According to DFT-PBE, Ta5VC3N3 (Imm2) has a density of states within about 0.4 eV of the Fermi level of 0.335 states/eV per atom. At the LAK level, Hf₂MgO₅ (Cmcm, No. 63) shows a volume of 13 Å³ per atom.